| crystal | system | method | remark | result |
|---|---|---|---|---|
| amorphous InGaZnO4 with a surface OH density of 6.9 nm⁻² | band of the Ga-O stretch of O bonded to Ga and Si (mixed with the symmetric Si-C stretch of CH3 bonded to Si; Si-O stretch of O bonded to Ga and Si; one mode per cell) at the reacting site before the step O-H* + O-SiMe2(NMe2)* → (O)2SiMe2* + HNMe2 (earlier: SiMe2(NMe2)2 binds at O-H and loses NMe2 as HNMe2), in-plane cell area of 1.2 nm² | PBEsol | not checked against measurements; one small patch, and a learned potential made the glass; rough, from few k-points | in-plane IR intensity per cell (x + y) 94 km/mol |
| amorphous SiO2 with a surface OH density of 4.1 nm⁻² | band of the rock of CH3 bonded to N (mixed with the rock of CH3 bonded to C; the higher in wavenumber of 2 such; 2 modes per cell) at the reacting site before the step (O)2Hf(NEtMe)2* + H2O → (O)2Hf(NEtMe)(OH)* + HNEtMe (earlier: Hf(NEtMe)4 binds at O-H and loses NEtMe as HNEtMe, then the grafted group loses NEtMe as HNEtMe to another O-H), in-plane cell area of 1.5 nm² | rev-vdW-DF2 | not checked against measurements; one small patch, and a learned potential made the glass | IIR per cell (E ⊥ surface) 29 km/mol |
| clean Si(001)-2×1, with its top two layers of Ge | band of the scissor of AsH2 bonded to Ge (one mode per cell) at the reacting site after the step AsH3(g) → AsH2* + H* (at the two atoms of one dimer (bare Ge and bare Ge)), in-plane cell area of 2.4 nm² | PBEsol | not checked against measurements; the product may have lower forms | IIR per cell (E ⊥ surface) 0.1 km/mol |
| bare (0001)-oriented Ru | band of the rock of CH3 bonded to three Ru (the lower in wavenumber of 2 such; one mode per cell) at the reacting site after the step SiMe3* → SiMe2* + Me* (earlier: SiMe3(NMe2) dissociates at its bond to NMe2), in-plane cell area of 1.0 nm² | PBEsol | not checked against measurements; the product may have lower forms | IIR per cell (E ⊥ surface) 0.0 km/mol |
| β-Si3N4(10-10) functionalized with NH2 at 4.5/nm² and NH at 4.5/nm² | band of the rock of CH3 bonded to N (the 2nd highest in wavenumber of 3 such; 3 modes per cell) at the reacting site after the step N-H* + Hf(NMe2)4 → N-Hf(NMe2)3* + HNMe2, in-plane cell area of 1.3 nm² | PBEsol | not checked against measurements; the product may have lower forms | IIR per cell (E ⊥ surface) 5.9 km/mol |
| bare (110)-oriented Mo | band of the torsion of CH3 bonded to C (one mode per cell) at the reacting site after the step Ru(dmbd)(CO)3 → Ru(dmbd)(CO)2* + CO* (dmbd = 2,3-dimethylbutadiene), in-plane cell area of 1.1 nm² | r²SCAN+rVV10 | not checked against measurements; the product may have lower forms | IIR per cell (E ⊥ surface) 0.0 km/mol |
| aminated m-HfO2(001) carrying 3.8 μ2-NH2 and 3.8 μ2-OH per nm² | band of the antisymmetric N-H stretch of NH2 bonded to two Hf (one mode per cell) at the reacting site before the step N-H* + SiMe3(NMe2) → N-SiMe3* + HNMe2, in-plane cell area of 1.1 nm² | PBEsol | not checked against measurements | IIR per cell (E ⊥ surface) 1.9 km/mol |
| amorphous Al2O3 with 7.2 OH per nm² | band of the bend of OH bonded to three Al (the higher in wavenumber of 2 such; one mode per cell) at the reacting site before the step O-H* + HfCl4 → O-HfCl3* + HCl, 1.1 nm² cell | PBEsol | not checked against measurements; one small patch, and a learned potential made the glass; other bonds also changed, which the equation doesn't show; rough, from few k-points | in-plane IR intensity per cell (x + y) 530 km/mol |